Calculated properties

formula	space group	functional	remark	enthalpy of mixing ΔH_mix from the I4/mmm end members Bi2Pd and Bi2Rh [meV per atom]
Rh3PdBi8	C2/m, No. 12	r²SCAN	doubtful: the cell and its end members may not have kept one structure	-14.84
RhPdBi4	P2/m, No. 10	r2SCAN+D3(BJ)-ATM	doubtful: the cell and its end members may not have kept one structure	-18.33